Calculated properties

## β-Si3N4 [P63/m, No. 176], B substitutional on Si adjacent to a C substitutional on N, minimum-energy configuration at every charge state
r2SCAN meta-GGA results
remark: not checked against measurements
relaxation volume ΔV_rel of the +1 charge state, Fermi energy at the valence band edge: -2.3 Å^3
V_rel (q = +1, EF = CBM): 0.0 Å^3

## c-In2O3, interstitial Ge diffusion, path: the lowest for long-range travel, charge +2
r2SCAN meta-GGA results
remark: a rival form or path lies close; not checked against measurements
ΔP_min, lowest principal value of the transition-state elastic dipole tensor less the orientational average of the ground-state one (P > 0 for expansion): -2.2 eV
ΔP2 (ΔP1 ≤ ΔP2 ≤ ΔP3), principal values of the saddle-point elastic dipole minus the orientation-averaged ground-state dipole, positive = expansive: -0.5 eV
highest principal value of the activation elastic dipole tensor (saddle point minus orientation-averaged ground state, positive for expansion): 13.9 eV